Simulation summary

α-cristobalite SiO2(101) with 4.9 single silanols per nm², O atom (in C2H6GaO3; bonded to O and C) of the adsorbed product of the step O-GaMe2* + O3 → O-GaMe(CH2-OOOH)* (earlier: GaMe3 binds at O-H and loses Me as CH4), coverage 0.61 per nm² by r2SCAN on r2SCAN+rVV10 geometries (remark: the product may have lower forms) → Bader charge of O (ground state) -0.53 e, Bader charge of O (with the core hole, counting its charge) -0.29 e, adsorbate's gain of Bader electrons with the core hole (which overstates the charge transfer) 0.12